Simulation summary

Calculations on Mn4Bi3 (No. 12) with PET-OMat-S (machine-learned potential) yield a shear modulus (Hill average) of 24.42 GPa, a Young's modulus (Hill average) of 63.08 GPa, a Poisson's ratio (Hill average) of 0.292, a longitudinal speed of sound in a polycrystal of 2.983 km/s, a transverse speed of sound in a polycrystal of 1.617 km/s and an elastic Debye temperature of 193.2 K.
With DFT-r2SCAN, we obtain for Yb2AgAuIn4 (No. 38) (-1.5% [010] uniaxial strain) an energy relative to the unstrained cell of 1.114 meV/atom and a uniaxial stress, positive in tension of -0.936 GPa.
With DFT-r2SCAN, we obtain for K4NaLiB2P4 (No. 8) (P = 1 GPa) an onset of strong absorption (10 per μm) of 2.652 eV, a reflectance at 589 nm of 20.67 %, a refractive index at 589 nm of 2.667, an extinction coefficient at 589 nm of 0.000, a refractive index at 193 nm of 1.755 and an extinction coefficient at 193 nm of 1.211.
With PBEsol+DMFT, we obtain for Tl2CuCl2Br2 (I4/mmm) (+1% biaxial strain in the (110) plane) a largest lasting moment of a d shell in the paramagnet of 0.016 μB, a largest instantaneous moment of a d shell of 0.201 μB and a mass enhancement of the quasiparticles of 1.000.
Calculations on C8H6I4 (No. 2) (P = 3 GPa) with r2SCAN+D3(BJ) yield a hole mass (harmonic mean over directions) of 0.852 m_e.
With PET-OMAD-S (machine-learned potential), we obtain for RbKHgSb (No. 187) a volume of 36.4 Å³ per atom.
With optB86b-vdW, we obtain for Y3RuZn3Ge2 (P-62m) (remark: doubtful: it includes the strain energy of another functional's geometry) an energy of formation of -0.62 eV per atom.
With DFT (LDA), we obtain for Ca4Se3 (No. 166) ((11-20) biaxial strain, ε = +1.5%) a theoretical band gap of 0.00 eV.
With PET-OMat-S (machine-learned potential), we obtain for W4NiGaS8 (F-43m) an energy of formation of -0.57 eV per atom.
With PBEsol+D3(BJ), we obtain for anorpiment (As2S3) (P = 0.5 GPa) (remark: doubtful: it relaxed to a cell whose proportions differ from the given one's by over 8%) a hole mass (harmonic mean over directions) of 0.919 m_e.
Calculations on TaTi2Se4Te2 (P3m1) with HSE06+D3(BJ) (remark: doubtful: the average over energy may be far from the value at the Fermi level itself, and can even change the other way) yield a density of states within about 0.2 eV of the Fermi level of 0.423 states/eV per atom.
Calculations on ZrSnTe10 (Amm2) (at 8 GPa) with MS-B86bl yield a density of states within about 0.4 eV of the Fermi level of 0.431 states/eV per atom.